* H/Si(100)-(2×1) at 1 ML coverage (one H on each dimerized Si), band of the Si-H stretch of SiH bonded to three Si (one mode per cell) at the reacting site before the step Si-H* + Hf(NEtMe)4 → Si-NEtMe* + HfH(NEtMe)3, 1.2 nm² cell: rev-vdW-DF2 (remark: not checked against measurements) out-of-plane IR intensity per cell 17 km/mol
* one added water molecule (whole or as two hydroxyls) in amorphous In-Ga oxide (In:Ga = 1:2), Fermi level at the conduction band minimum, against water vapour: DD-PBE0 (remark: a learned potential made the glass; not checked against measurements, and a related check on crystals missed; without dispersion) standard deviation over sites beside voids of the formation energy (charge 0, as two hydroxyls) 0.50 eV, standard deviation over sites beside voids of the formation energy (charge 0, as a whole molecule) 0.32 eV
* t-HfO2 (101) slab in vacuum (P42/nmc, 6 cation layers), indexed on a 3.6 × 3.6 × 5.2 Å cell, bare, doped with 2 Nd for Hf and 1 O vacancy per 45 Å² cell, dopants in the middle layers: r²SCAN+rVV10 (remark: not checked against measurements; includes the doped film's leaving its phase) mean effective co-ordination number of neodymium 7.65, average bond length around neodymium 2.413 Å, mean Bader charge qB of neodymium 2.18 e, shortest Nd–Nd distance 3.65 Å, shortest Nd–vacancy distance d(Nd–V_O) 4.02 Å, mean change in the vectors of bonds distant from the dopant sites 0.51 Å
* bare Mo(110) surface, ordered monolayer of the phosphonic acid C4H11O3P (R-PO(OH)2 → RPO3H* + ½ H2, R = butyl), 4.77 molecules per nm², 1 per cell: optB88-vdW on rev-vdW-DF2 geometries (remark: not checked against measurements; noisy by about 0.05 eV) work function Φ of the uncoated substrate 4.84 eV
* Si0.5Ge0.5(100) 2×1 with a single H bonded to each dimer atom, etch step (*Si)2(*SiH)GeF + HF(g) → (*Si)(*SiH)GeF2 + *SiH (HF breaking the Ge-Si back bond), at a site where one Ge atom starts bonded to F at 1.76, Si at 2.40, Si at 2.41, Si at 2.45 Å, 1.22 nm² cell: transition-state theory on RPBE//r²SCAN+rVV10 (remark: r2SCAN+rVV10 missed its lab check on barriers; one random arrangement of the alloy) common logarithm of the reaction frequency per free site in s⁻¹ at 25 °C, gas supplied at 1 Torr -22.5, common logarithm of the reaction frequency per free site in s⁻¹ at 250 °C, gas supplied at 1 Torr -11.5, common logarithm of the reaction frequency per free site in s⁻¹ at 600 °C, gas supplied at 1 Torr -5.6, lg(k/s⁻¹) at 25 °C, reactant already adsorbed -15.3
* reaction Pt(CH3)2(CO)2(g) → Pt(s) + 2 CO(g) + 2 CH3(g): optB88-vdW//rev-vdW-DF2 (remark: this method missed its lab check, putting depositions too far uphill) E_elec(products) − E_elec(reactants) 4.02 eV, Gibbs free energy of reaction at 200 °C and 1 bar partial pressure of each gas 1.71 eV, Gibbs free energy of reaction at 300 °C and 1 bar partial pressure of each gas 1.30 eV, Gibbs free energy of reaction at 400 °C and 1 bar partial pressure of each gas 0.89 eV
* amorphous HfO2 with 6.7 OH per nm², reaction O-H* + HfCp2Cl2 → O-Hf(C5H5)Cl2* + CpH (HfCp2Cl2 = dichlorobis(cyclopentadienyl)hafnium) at a full inhibitor layer of acetic acid (bound by AcOH + OH* → C2H3O2* + H2O; 6.7 per nm²), less one molecule per cell,, 1.19 nm² cell, gas at 10 Pa: transition-state theory on optB88-vdW//r²SCAN+rVV10 (remark: not checked against measurements; a surface atom is drawn up, over an unknown barrier; from a constrained structure, not a true saddle; one patch of a glass that a learned potential made; the true top may be higher; with estimated vibrations) lg(r_net / s⁻¹) per site, competing pathways excluded, T = 150 °C -9.3, lg(r_net / s⁻¹) per site, competing pathways excluded, T = 250 °C -7.9, lg(r_net / s⁻¹) per site, competing pathways excluded, T = 350 °C -7.0
* bare α-Al2O3(0001), reaction Al* + 3 HCl(g) + PMe3(g) → Al vacancy holding 3 H + AlCl3(PMe3)(g) at a top Al atom (originally bonded to 3 O), 1.37 nm² cell: RPBE//r²SCAN+rVV10 (remark: not checked against measurements) net reaction energy per atom removed -2.48 eV
* gas-phase reaction GaH3(NHMe2) → GaH3 + HNMe2: a collision-limit estimate on CCSD(T)//PBE0-D3(BJ) (remark: not checked against measurements) maximum possible log10 k∞ at 200 °C, k∞ in s⁻¹ 5.3, maximum possible log10 k∞ at 300 °C, k∞ in s⁻¹ 7.4, maximum possible log10 k∞ at 400 °C, k∞ in s⁻¹ 8.8
* amorphous gallium zinc oxide with an atomic Ga:Zn ratio of 1:1, O atom (bonded to 1 Ga and 2 Zn at 1.84 to 2.03 Å), defect-free, quenched sample 1: r²SCAN (remark: such values missed their lab check; a learned potential made the glass) ¹⁷O NMR quadrupolar coupling parameter C_Q 3.68 MHz, EFG tensor asymmetry 0.18
* hydroxylated ZrO2(-111) in the monoclinic phase, with 4.5 bridging OH/nm², reaction O-H* + Ru(PhEt)(Et-chd) → O-Ru(PhEt)(Et-chd·H)* (Ru(PhEt)(Et-chd) = (1-ethyl-1,4-cyclohexadiene)(ethylbenzene)ruthenium), 1.33 nm² cell: ωB97M-V//r²SCAN+rVV10 (remark: not checked against measurements) final-state energy with products adsorbed, relative to reactants at infinite separation -0.40 eV
* gaseous N2H4, name: hydrazine: ωB97M-V//ωB97X-D3(BJ) vertical ionization energy 10.07 eV, ionization energy (adiabatic) 7.85 eV
* an isolated pair of neutral Ne and Cl atoms, lowest electronic state found, head-on collision, by centre-of-mass energy: scalar-relativistic LDA (remark: not checked against measurements) turning-point distance for a collision energy of 1 eV 1.872 Å, turning-point distance for a collision energy of 3 eV 1.640 Å, turning-point distance for a collision energy of 10 eV 1.337 Å, turning-point distance for a collision energy of 30 eV 1.039 Å, turning-point distance for a collision energy of 100 eV 0.779 Å, turning-point distance for a collision energy of 300 eV 0.580 Å
* gaseous IrF2(NH2), name: amidodifluoroiridium: ωB97M-V//ωB97X-D3(BJ) proportion of Ir 5d character in the extra electron's orbital in the optimised anion structure 74 %, proportion of N 2p character in the extra electron's orbital in the optimised anion structure 19 %, RMS radius of the excess-electron orbital in the relaxed anion 1.4 Å
* BHF* dissociation to BH* + F* at the (111) surface of iridium: r²SCAN+rVV10//rev-vdW-DF2 (remark: not checked against measurements) ΔE of reaction with adsorbates at infinite separation 0.39 eV
* layered hexagonal Al0.75Sc0.25N doped with 16.7 cat% Ga, held flat, clamped to the wurtzite phase's (0001) plane at +2% biaxial strain, one quasi-random Al28Sc12Ga8N48 cell: LDA (remark: not checked against measurements) lattice parameter a 3.271 Å, lattice constant c 4.401 Å
* chlorine adatom on the clean TiC (100) surface, coverage 0.82 per nm²: r²SCAN+rVV10 d_min(Cl_ads-Ti_surf) 2.32 Å
* amorphous In-Ga-Zn oxide (In:Ga:Zn = 1:1:4), O atom (bonded to 4 Zn; 3.06 Å from the defect) at an O vacancy holding one H (charge +1; as H on metal; the missing O was bonded to 4 Zn; nearest metals Zn at 1.9 Å, Zn at 2.1 Å, Zn at 2.4 Å, Zn at 2.8 Å and Zn at 2.9 Å): r²SCAN (remark: such values missed their lab check; a learned potential made the glass) ¹⁷O NMR quadrupolar coupling parameter C_Q -1.13 MHz, EFG tensor asymmetry 0.47
* amorphous indium gallium oxide with an atomic In:Ga ratio of 1:1, In atom (neighbours O at 2.05, 2.11, 2.24 and 2.26 Å; nearest metal Ga at 2.93 Å; 1.87 Å from the defect) with the most spin in its sphere at an O vacancy (charge +1; the missing O was bonded to 3 In and 1 Ga; nearest metals In at 1.9 Å, In at 2.1 Å, Ga at 2.4 Å, In at 2.6 Å and In at 3.8 Å): LAK on r²SCAN geometries (remark: a learned potential made the glass; this form is never the stable one in HSE06) s-projected atomic spin population (PAW sphere) 0.110 electrons, p-projected spin density integrated over the atomic PAW sphere 0.098 electrons, local d spin magnetization in the PAW sphere 0.000 electrons
* amorphous Si3N4 with 4.3 NH2 and 4.3 NH per 100 Å² of surface, reaction RuO4 → RuO4* (in which the surface's Si-N bond parts) at a full inhibitor layer of acetylacetone (enol) (bound by Hacac + NH2* → C5H7O2* + NH3; 3.4 per nm²), less one molecule per cell,, 1.16 nm² cell, gas at 10 Pa: transition-state theory on r²SCAN+rVV10 (remark: not checked against measurements; from a constrained structure, not a true saddle; its edge-sharing tetrahedra may be unusually reactive; one patch of a glass that a learned potential made; other bonds change too; the final products' energy is unknown; the slab has a lower form; with estimated vibrations) lg(r_net / s⁻¹) per site, competing pathways excluded, T = 150 °C -43.3, lg(r_net / s⁻¹) per site, competing pathways excluded, T = 250 °C -34.9, lg(r_net / s⁻¹) per site, competing pathways excluded, T = 350 °C -29.1
* amorphous Ga-Zn oxide (Ga:Zn = 1:2), O atom (bonded to 1 Ga and 2 Zn; 3.35 Å from the defect) at interstitial H (charge -1; as a hydroxyl; nearest metals Zn at 2.5 Å, Zn at 2.7 Å, Zn at 2.8 Å, Ga at 2.9 Å and Ga at 3.0 Å): r²SCAN (remark: not checked against measurements; a learned potential made the glass; it may ionize in a larger cell; metals trap two of the electrons, and in HSE06 such forms are almost never as stable as charge +1; without the cell's charged background, about 0.2 eV higher per unit of positive charge; with the core hole its sign may differ) initial-state contribution to the O 1s binding energy shift from the average over O atoms in the defect-free film -0.28 eV, change in the atom's initial-state O 1s binding energy on introducing the defect -0.01 eV
* SiI2 adsorbed at the Ni-terminated (100) face of δ-Ni2Si, with axes b < a < c: detailed balance with unit sticking on RPBE//rev-vdW-DF2 (remark: the same calculation in rev-vdW-DF2 missed its lab check on binding energies; a bond is so stretched that an adsorbate may be little more than its pieces) log10 of the rate constant for desorption in s⁻¹ at 200 °C -7.4, log10 of the rate constant for desorption in s⁻¹ at 300 °C -3.2, log10 of the rate constant for desorption in s⁻¹ at 400 °C -0.2
* a-SiO2 (4.1 OH/nm²), reaction C3H9Si* + NH3 → C3H11NSi + H* at a full inhibitor layer of (dimethylamino)trimethylsilane (bound by SiMe3(NMe2) + H* → SiC3H9* + C2H7N; 2.8 per nm²), 1.45 nm² cell: rev-vdW-DF2//r²SCAN+rVV10 (remark: r2SCAN+rVV10 missed its lab check on layers' densities and losses; one patch of a glass that a learned potential made; the slab has a lower form) activation energy from the adsorbed state 1.17 eV, TS energy relative to separated reactants 0.88 eV, final-state energy with products adsorbed, relative to reactants at infinite separation 0.21 eV, reaction energy to the fully separated products, referenced to the separated reactants 1.04 eV, desorption energy of the gaseous by-product 0.83 eV
* monoclinic (P21/c) ZrO2 with Cd on 9.38% of the cation sites and compensating vacancies on 4.69% of the O sites, stress-free, one quasi-random Zr29Cd3O61 cell: LDA εr^S (static, mean) 19.6, lowest principal static dielectric constant at constant strain 17.2, second-largest principal static permittivity at constant strain 20.1, largest principal low-frequency dielectric constant, clamped (fixed strain) 21.7